DFT results

Within PBE, NaLiAl2O4 in C2/m (remark: doubtful) is found to have a hole effective mass (harmonic mean over directions) of 2.393 mₑ.